Task: estimate the HSE06 result for Y substituting for La in LiLa2FeO6 (R-3) (1 in 8) (remark: not the ground state).
Answer: ΔE_sub 0.33 eV

Q: What does r²SCAN give for a neutral aluminum-on-platinum antisite (AlPt) (site 2 of 3) in intermetallic Sr₂Pt₄CuAl₃ (P-4m2) (30-atom cell, from the pure elements)?
A: The formation energy is 1.79 eV.

Task: estimate the r2SCAN+D3(BJ) result for a substitutional lanthanum impurity at the strontium site (LaSr) in intermetallic SrAu₄Sn (F-43m) (1 in 4) (remark: doubtful: it includes the strain energy of another functional's geometry).
Answer: ΔE_sub -0.58 eV

Task: estimate the r2SCAN+SOC result for a substitutional tantalum impurity at the molybdenum site (TaMo) in intermetallic Mo₃Ir (Pm-3n) (4.17% Ta) (remark: doubtful: the cells may differ in a second way, such as a distortion that only some of them made, so their differences needn't come from the stated change).
Answer: D(E) averaged from about 0.4 eV below to about 0.4 eV above E_F 0.993 states/eV per atom

Task: estimate the PET-OMat-S (machine-learned potential) result for intermetallic Ag₄Ni₅ (C2/m).
Answer: bulk elastic modulus 127 GPa

Task: estimate the r²SCAN result for a substitutional zinc impurity at the iron site (ZnFe) in intermetallic HfTaFe₄ (F-43m) (1 in 16).
Answer: unit-cell parameter a 6.943 Å, avg. dopant–NN distance (6 neighbors) 2.500 Å and relative variation of the volume per atom 0.462 %

Q: What does r²SCAN give for a (001) slab of magnesium iridium oxide MgIrO₄ (P2₁/c) (10.0 Å film)?
A: The mean nearest-neighbor separation is 1.901 Å, the film thickness measured between the outermost atomic centers is 9.255 Å and the minimum atomic pair distance r_min is 1.796 Å.

Q: What does PBEsol give for intermetallic HfPt₂ (I4/mmm)?
A: The bulk elastic modulus is 215 GPa.